According to PBE, ScTaCl8 [P2] (remark: doubtful) has a harmonic average of the effective mass of holes over crystal directions of 2.265 m₀.